First-principles data

## monoclinic NbTe₂Se (Pm, No. 6)
TM results
calculated bandgap: 0.00 eV

## monoclinic PtSn₂Se₆ (C2/m, No. 12)
HSE06 results
calculated bandgap: 1.05 eV

## (110) orthorhombic InSc₂Mg surface (Pmmm, No. 47), 5.2 Å thin film
HSE06 results
calculated bandgap: 0.00 eV

## NiTa2F12 (P-1), sheet, 1 layer
HSE03 results
calculated bandgap: 6.04 eV

## tetragonal InPtRhHf (I4̄m2, No. 119)
HSEsol+SOC results
calculated bandgap: 0.00 eV

## (110) tetragonal Nb₂Ti₂CN₃ surface (P4/mmm, No. 123), 6.5 Å thin film
HISS results
calculated bandgap: 0.00 eV

## (001) monoclinic Sn₂Pd₃Au₂ surface (C2/m, No. 12), 19.6 Å thin film
HSE06 results
calculated bandgap: 0.00 eV

## orthorhombic SnGa₂Pd₃Sr₃ (Amm2, No. 38)
r²SCAN results
calculated bandgap: 0.00 eV

## Ca3MgO8 (R-3)
HSE06 results
calculated bandgap: 5.60 eV

## monoclinic Hg₃Te₂Se (Pm, No. 6)
LDA results
calculated bandgap: 0.00 eV

## tetragonal Ag₃PdLa₄ (P4/mmm, No. 123)
r2SCAN+rVV10 results
calculated bandgap: 0.00 eV

## (100) tetragonal CaBa surface (P4/nmm, No. 129), 11.7 Å thin film
HSE06 results
calculated bandgap: 0.00 eV